Calculated properties

| Formula | System | Theory | Remark | Result |
|---|---|---|---|---|
| β-Si₃N₄(0001) slab carrying 6.0 NH₂ and 6.0 NH per square nanometer | one impact of a neutral 25 eV Ar atom, incident along the normal, on a line that passes 1.55 Å from H 0.1 Å above the top and 0.40 Å from H 0.8 Å below the top, slab at 0 K, depths below the host's highest atom, negative above it | r2SCAN molecular dynamics | one trajectory, not a mean | kinetic energy (KE) of the substrate atoms at a simulation time of 1.2 fs 0.00 eV; kinetic energy (KE) of the substrate atoms at a simulation time of 7.1 fs 0.00 eV; kinetic energy (KE) of the substrate atoms at a simulation time of 13 fs 0.02 eV; kinetic energy (KE) of the substrate atoms at a simulation time of 19 fs 0.27 eV; kinetic energy (KE) of the substrate atoms at a simulation time of 26 fs 2.64 eV; kinetic energy (KE) of the substrate atoms at a simulation time of 28.7 fs 4.51 eV |
| fluorinated monoclinic HfO₂(1̄11) at a coverage of 18.3 F nm⁻² | one impact of a neutral 25 eV Ne atom, polar angle 0°, aim 0.1 Å from highest Hf, trajectory clearing F at 1.8 Å above the top by 0.54 Å and Hf at the top by 0.10 Å, T_slab = 0 K, depth origin at the host's highest atom, positive downward | r2SCAN molecular dynamics | one trajectory, not a mean | kinetic energy (KE) of the substrate atoms at a simulation time of 184 fs 7.99 eV |
| Si(111), with one H on each top Si atom, after 5.2 exchanges per nm² of H for Br | one impact of a neutral 25 eV Ar atom, incident along the normal, on a line that passes 0.73 Å from Br 2.2 Å above the top and 0.72 Å from Si at the top, slab at 0 K, depths below the host's highest atom, negative above it | r2SCAN molecular dynamics | one trajectory, not a mean | kinetic energy (KE) of the substrate atoms at a simulation time of 139.9 fs 3.95 eV; kinetic energy (KE) of the substrate atoms at a simulation time of 474.3 fs 3.87 eV |
| pristine (100)-oriented Si₀.₅Ge₀.₅ surface with p(2×2)-ordered asymmetric dimers | one impact of a neutral 15 eV Ar atom, impinging along the normal, 0.1 Å from the highest Si atom, its line 0.10 Å from an Si 0.9 Å down and 1.97 Å from an Ge 3.1 Å down, 0 K slab, depth counted downward from the host's highest atom, negative above it | r2SCAN molecular dynamics | one trajectory, not a mean | kinetic energy (KE) of the substrate atoms at a simulation time of 1.3 fs 0.00 eV; kinetic energy (KE) of the substrate atoms at a simulation time of 8.9 fs 0.00 eV; kinetic energy (KE) of the substrate atoms at a simulation time of 16.6 fs 0.00 eV; kinetic energy (KE) of the substrate atoms at a simulation time of 24.6 fs 0.07 eV; kinetic energy (KE) of the substrate atoms at a simulation time of 34.1 fs 3.20 eV; kinetic energy (KE) of the substrate atoms at a simulation time of 36.2 fs 5.21 eV |